Calculated properties

r²SCAN run on CrMn3Se6 in R-3 finished: states at the Fermi level per eV per atom of its element (Mn 3d) = 0.25, states at the Fermi level per eV per atom of its element (Cr 3d) = 0.27, states at the Fermi level per eV per atom of its element (Se 4p) = 0.41